compound; space group; theory; result
Ir2SbAsTe2; Pm; PBEsol; "density 10.72 g/cm³; mean distance to the nearest neighbour 2.557 Å; mean distance from As to its 4 nearest neighbours 2.580 Å; mean distance from Sb to its 4 nearest neighbours 2.651 Å"
monoclinic AlSi3C3N; Pm; r²SCAN; "density 3.232 g/cm³; mean distance to the nearest neighbour 1.857 Å; lattice constant a 5.029 Å; lattice constant b 3.081 Å; lattice constant c 5.346 Å; β of the conventional cell 90.21 °"
tetragonal Ag2CdSiTe4; I-42m; r²SCAN; "density 5.698 g/cm³; mean distance to the nearest neighbour 2.642 Å; lattice constant a 6.307 Å; lattice constant c 12.70 Å; mean distance from the Cd site to its 4 nearest neighbours 2.880 Å"
tetragonal Ti4ZrN4 (titanium zirconium nitride); I4/m; PBEsol; "density 5.766 g/cm³; mean distance to the nearest neighbour 2.060 Å; lattice constant a 6.823 Å; lattice constant c 4.191 Å; mean distance from the Ti site to its 5 nearest neighbours 2.097 Å"
monoclinic Sr2N2H; C2/c; r²SCAN; "density 3.769 g/cm³; mean distance to the nearest neighbour 2.001 Å; lattice constant a 13.43 Å; lattice constant b 4.248 Å; lattice constant c 6.589 Å; β of the conventional cell 106.7 °"
orthorhombic La2Cu4Zn2GaSn; C222; r²SCAN; "density 7.435 g/cm³; mean distance to the nearest neighbour 2.632 Å; lattice constant a 6.083 Å; lattice constant b 10.46 Å; lattice constant c 5.976 Å; mean distance from the Cu site to its 5 nearest neighbours 2.527 Å"
monoclinic Ba4PI2Br3; Cm; r²SCAN; "density 4.123 g/cm³; mean distance to the nearest neighbour 3.280 Å; lattice constant a 21.21 Å; lattice constant b 4.858 Å; lattice constant c 9.024 Å; β of the conventional cell 111.6 °"
Ti6HfNb2In3; Cmmm; r²SCAN; "density 7.382 g/cm³; mean distance to the nearest neighbour 2.838 Å; lattice constant a 4.781 Å; lattice constant b 14.29 Å; lattice constant c 6.558 Å; mean distance from Nb to its 8 nearest neighbours 2.819 Å"